monoclinic hafnium zirconium oxide (HfZrO<sub>4</sub>) in Pc, +1% biaxial strain parallel to (010), zero out-of-plane strain
functional: SevenNet-l3i5 (machine-learned potential)
ΔE vs. the undeformed cell: 2.846 meV atom⁻¹
mean biaxial stress (tension positive): 3.795 GPa

rhombohedral KNbO<sub>3</sub> in R3m, +2% biaxial strain parallel to (0001), zero out-of-plane strain
functional: DFT (PBEsol)
ΔE vs. the undeformed cell: 10.46 meV atom⁻¹
mean biaxial stress (tension positive): 6.140 GPa

trigonal Mn-Fe compound MnFe<sub>2</sub> in P-3m1, -1% (0001) biaxial strain
functional: MEAM (force field)
ΔE vs. the undeformed cell: 2.471 meV atom⁻¹
mean biaxial stress (tension positive): -3.364 GPa

Zn5Se4Te in I-4m2, +1% biaxial strain in the (100) plane
functional: SevenNet-0 (machine-learned potential)
ΔE vs. the undeformed cell: 1.401 meV atom⁻¹
mean biaxial stress (tension positive): 0.900 GPa